Within r2SCAN meta-GGA, Ni3Ir2 (space group R-3m, #166) is found to have an unscreened plasma energy (minimum over polarisation directions) of 5.30 eV and a lowest plasmon excitation energy of 21.58 eV.
Zn4InGaO7 (space group P6_3/mmc, #194) was studied in GW (G0W0@r²SCAN), where its theoretical Eg^dir equals 3.38 eV, its theoretical Eg (with SOC) equals 3.37 eV and its theoretical spin-orbit-corrected direct band-gap energy equals 3.37 eV. In experiments on Zn4InGaO7 (amorphous), the optical gap is 2.85 eV (298 K, nominal target composition, film Zn content differs, Tauc plot).
Within r²SCAN + spin-orbit coupling, Li2MnBr6 (space group P-31m) is found to have a magneto-crystalline anisotropy energy density K_MCA of -0.26 MJ/m³ and a magnetocrystalline energy of -0.37 meV per magnetic atom.
Within r²SCAN+rVV10, Au2HfBr6 (space group C2/c, #15) is found to have an electric field gradient (EFG) Vzz at gold nuclei of -30.4 ×10²¹ V/m², an asymmetry parameter of the electric field gradient at Au of 0.26, a magnitude of e²qQ/h at the Au site of 402 MHz, a highest pure quadrupole resonance frequency of gold of 203 MHz and an asymmetry parameter of the electric field gradient at Hf of 0.13.
Within r²SCAN + spin-orbit coupling, hole carriers in aluminum monoselenide (space group P6_3/mmc, #194) is found to have a (PF/τ)_max (600 K) of 21 ×10¹⁰ W/(m K² s) and a (PF/τ)_max (900 K) of 33 ×10¹⁰ W/(m K² s).
Ba2LuIrO6 (space group Fm-3m, #225) was studied in r2SCAN meta-GGA, where its spin wave stiffness parameter Dsw equals 419 meV Å² and its magnetic exchange stiffness (Aex) equals 2.4 pJ/m.
Nitrogen-site carbon in Ga7BN8 (space group Cm, #8) (site 4b at 0.08 0.28 0.53, in the growth that favours it most) was studied in r²SCAN with HSE06 band edges, where its formation energy at the VBM for charge state +3 equals 0.49 eV.
CaMnIrSi2 (space group I-4m2, #119) was studied in r2SCAN meta-GGA, where its electric field gradient (EFG) Vzz at manganese nuclei equals 0.57 ×10²¹ V/m².
Within r²SCAN + spin-orbit coupling, V4FeRu3 (space group Pmmm, #47) is found to have an orbital moment μL of Fe for b-axis magnetisation of 0.040 Bohr magnetons and a m_orb(Fe) for M ∥ a of 0.040 Bohr magnetons.
P4_2/mnm IrO2(110) on a P4_12_12 SiO2(001) substrate was studied in r²SCAN+rVV10, where its interface dipole potential equals -0.47 eV.
Within r²SCAN + spin-orbit coupling, LiCrGe2O6 (space group C2/c) is found to have a magneto-crystalline anisotropy energy density K_MCA of 0.024 MJ/m³ and a magnetocrystalline energy of 0.017 meV per magnetic atom.
TaCoP (space group Pnma) was studied in r²SCAN + spin-orbit coupling, where its magneto-crystalline anisotropy energy density K_MCA equals 0.80 MJ/m³, its magnetocrystalline energy equals 0.19 meV per magnetic atom, its anisotropy field equals 8.7 T, its hardness parameter κ equals 4.32 and its theoretical (BH)_max equals 11 kJ/m³.
Within r2SCAN meta-GGA, Sr2YbReO6 (space group Fm-3m, #225) is found to have a 5d-projected electron count per Yb site in the occupied bands of 1.3, an occupied Yb 5d band center relative to the Fermi level of -5.21 eV, a 4f-projected electron count per Yb site in the occupied bands of 13.3, an occupied Yb 4f band center relative to the Fermi level of -1.27 eV, a 5d-projected electron count per Re site in the occupied bands of 4.2 and an occupied Re 5d band center relative to the Fermi level of -5.68 eV.
A neutral vacancy on the bismuth sublattice in Bi2GeTe4 (space group R-3m, #166) (Bi-rich) was studied in r²SCAN+rVV10 (remark: ends as Ge on Bi's site, 4.5 Å from a vacancy of Ge), where its defect formation enthalpy ΔHf equals 1.42 eV.
Within r²SCAN + spin-orbit coupling, VCrP2 (space group Pmc21) is found to have a magneto-crystalline anisotropy energy density K_MCA of 0.063 MJ/m³ and a magnetocrystalline energy of 0.011 meV per magnetic atom.
Within r2SCAN meta-GGA, the 193Ir Mössbauer resonance in MnIrO4 (space group I4_1md, #109) is found to have a nuclear quadrupole splitting of Ir of -2.59 mm/s, an electric field gradient (EFG) Vzz at iridium nuclei of -15.9 ×10²¹ V/m² and an asymmetry parameter of the electric field gradient at Ir of 0.60.